DFT results

## cadmium metatantalate (#162)
HSE06 results
calculated band-gap energy: 5.01 eV

## double perovskite NbLuBa$_{2}$O$_{6}$
PBE results
magnetization M: 0.00 μB per atom

## Sn$_{2}$Zr$_{2}$Na$_{3}$N$_{5}$ (#160)
HSE06 results
calculated band-gap energy: 1.64 eV

## InAuCd$_{2}$Te$_{4}$ (#121)
r²SCAN+rVV10 results
mean atomic volume: 33.6 Å³ per atom